DFT results

Calculations on W on Ga's site near the interface of amorphous HfO2 on amorphous InGa3Zn2O8 (0.9 Å into the amorphous InGa3Zn2O8 from interface 2, at a site bonded to 4 O) with HISS (remark: one site in one model; the glass itself may hold the carrier; includes a wider rearrangement of the stack; not converged with the cell's size) yield a trap energy E<sub>T</sub> − E<sub>V</sub> for the +3/+2 transition, with respect to the a-InGa<sub>3</sub>Zn<sub>2</sub>O<sub>8</sub> valence band of 3.30 eV.

Calculations on SnS<sub>2</sub> (P-3m1, trigonal) (1T phase, [0001] uniaxial tensile loading, remaining stresses relaxed to zero) with r²SCAN+rVV10 yield a gap between the layers (at 0% tensile strain) of 3.029 Å, a gap between the layers (at 1% tensile strain) of 3.085 Å, a gap between the layers (at 2.5% tensile strain) of 3.169 Å, a gap between the layers (at 5% tensile strain) of 3.313 Å, a gap between the layers (at 7.5% tensile strain) of 3.459 Å and a gap between the layers (at 8.8% tensile strain) of 3.532 Å.

With r²SCAN+rVV10, we obtain for a shorted capacitor of wurtzite Al0.86B0.14N (0001) between Ta-ended TaN(111) electrodes (8 cation planes thick, ordered alloy with zigzag chains of the rarer cation, rock-salt TaN strained to fit the film, single domain, at the interface that the polarization points away from) (remark: not checked against measurements; an interface reacted) a d<sub>int</sub> (last cation plane of the film to first plane of the electrode) of 2.54 Å, a buckling of the first electrode layer of 0.46 Å, an areal charge density σ of the nearer electrode half from Bader analysis of 5.14 e/nm², a mean Bader charge q<sub>Bader</sub> of the film's outermost N of -2.21 e and a height of the film's outermost N atom relative to its last cation plane of 0.86 Å.

With PBEsol ΔSCF on r²SCAN+rVV10 geometries, we obtain for a surface Cl atom (bonded to Hf of the adsorbate; level with the adsorbate-free surface's top heavy atom) beside reacted Hf(NMe2)4 (turned into C8H24ClHfN4 (with Cl from the slab, on Si)) on Si0.5Ge0.5(100)-(2×1), with one Cl on each dimer atom (coverage 0.82 per nm²) (remark: its lab check passed, but had no case like this; one random arrangement of the alloy; other products may be lower) a Cl 2p3/2 core-level binding energy (CLBE, from the surface's pre-adsorption vacuum level, aligned to one measured peak) of 203.47 eV.

With PW6B95-D3(BJ)//ωB97X-D3(BJ), we obtain for the gas-phase protolysis Ni(CH2CHCH2)Cp + CH3CH2OH → Ni(CH2CHCH2)(CH3CH2O) + CpH (remark: the same calculation in ωB97M-V missed its lab check on transition metals' reaction enthalpies) a ΔH of reaction at 298 K of 133.0 kJ mol⁻¹.

With DD-PBE0 on HSE06 geometries, we obtain for a defect pair of a La dopant on a Hf site and a La dopant on a Hf site in baddeleyite-type HfO<sub>2</sub> (charge -1, spin 1/2, about C1 symmetry, nucleus: O with 2 Hf at 2.08 to 2.12 Å and 2 La at 2.38 to 2.39 Å, 2.52 Å from the atom with the most spin) (remark: this charge is never the stable one; the sign means little, as η is near 1) a C<sub>Q</sub>(¹⁷O) of 1.21 MHz.

Calculations on an ordered monolayer of the aminosilane C11H19NSi (O-H* + R-SiMe2(NMe2) → O-SiMe2R* + HNMe2, R = benzyl) on 4H-SiC(0001), with one OH on each top Si atom with optB88-vdW on rev-vdW-DF2 geometries (remark: this kind of calculation missed its lab check; on the hexagonally stacked one of this polytype's two terraces) yield a packing density with the lowest energy per molecule among 2.04, 2.44 and 3.05 of 2.04 molecules/nm².

Calculations on InGaZnO4 (R3m) with Lu on 11.1% of the Zn sites (1.4×10²¹ cm⁻³) (crystal with Ga and Zn in separate layers, periodic array of neutral dopants, at the undoped r2SCAN lattice, no spin-orbit coupling) with TASK on r²SCAN geometries (remark: not checked against measurements) yield an E<sub>F</sub> relative to the CB edge (undoped host, equal number of excess electrons, jellium countercharge) of 1.262 eV.

Calculations on the gas-phase protolysis HfF4 + H2O2 → Hf(OOH)F3 + HF with ωB97X-D3(BJ) yield a reacting Hf-F bond length in reactant 1 of 1.90 Å, a Hf-F Mayer BO (reacting bond, reactant 1) of 0.98, a Hirshfeld charge of Hf in the first reactant of 1.07 e, an internuclear distance of the reacting H–O bond in the second reactant of 0.97 Å and a Mayer bond order of the reacting H-O bond in the second reactant of 0.98.

Calculations on hydrogen-occupied oxygen vacancy (one H) in a-In-Sn-Zn-O, metal atomic ratio In:Sn:Zn = 1:1:1 (q = -1, d(H–Zn) = 1.59 Å, 1.71 Å, d<sub>min</sub>(H···O) = 2.66 Å) with r²SCAN (remark: a learned potential made the glass; this method's wavenumbers just missed their lab check) yield a top harmonic frequency among the H vibrations of 1750 1/cm and a Bader atomic charge of H of -0.45 e.

Calculations on SiH<sub>2</sub>I on the Co/Si-terminated (100) surface of CoSi at an initial CH<sub>2</sub>CHCH<sub>2</sub> coverage of 3.4 nm⁻² (periodic surface cell of 1.17 square nanometres) with rev-vdW-DF2 (remark: this method missed its lab check on clean surfaces; the layer rearranges into a higher form than its reference, and a lower one may exist) yield a formation energy referenced to gas-phase SiH<sub>4</sub>, HI and H<sub>2</sub> of -2.16 eV and a change in adsorption energy relative to the clean surface (positive = weaker binding) of 0.57 eV.

With r²SCAN ΔSCF on r²SCAN+rVV10 geometries, we obtain for a Si atom (bonded to 3 H and N) of intact adsorbed trisilylamine on hydroxylated (0001) surface of wurtzite ZnO with 5.6 bridging OH groups per nm² (at a coverage of 0.92/nm²) (remark: not checked against measurements; the slab has an unscreened polarization field; at best metastable, as a reacted form is lower; a bond of the surface opens) a ΔBE(Si 2p3/2) vs. Si bonded to 3 H and N in SiH<sub>3</sub>(NSi<sub>2</sub>H<sub>6</sub>)(g) of -2.96 eV, an initial-state part of the Si 2p3/2 binding-energy shift relative to Si bonded to 3 H and N in gas-phase SiH<sub>3</sub>(NSi<sub>2</sub>H<sub>6</sub>) of -1.14 eV and a final-state (screening) contribution to the Si 2p3/2 core-level shift relative to Si bonded to 3 H and N in gaseous SiH<sub>3</sub>(NSi<sub>2</sub>H<sub>6</sub>) of -1.82 eV.